First-principles data

At the r2SCAN+rVV10 level, F adsorbed on clean Mo(100), coverage 10.1 nm⁻² (surface unit cell of 0.79 nm²) (remark: from a provisional projection; r2SCAN+rVV10's magnetism here may be an artefact) shows a mean F-Mo ICOHP for added F bonded to 2 Mo of -2.75 eV and an average covalent bond order ICOBI between F and Mo for newly added F bonded to 2 Mo of 0.31.